Calculated properties

Measurements on PbO (phase not stated) find a bulk modulus of 23.1 GPa. When lead(II) oxide (PbO) (No. 225) is calculated with optPBE-vdW, the bulk modulus is 88 GPa.